Simulation summary

## the gas-phase dissociation GeMeF2 → GeF2 + CH3
ωB97M-V//ωB97X-D3(BJ) results
remark: not checked against measurements
BDE at 0 K: 0.94 eV

## the gas-phase dissociation W(vinyl)F5 → W(vinyl)F4 + F
ωB97M-V//ωB97X-D3(BJ) results
remark: not checked against measurements
BDE at 0 K: 4.06 eV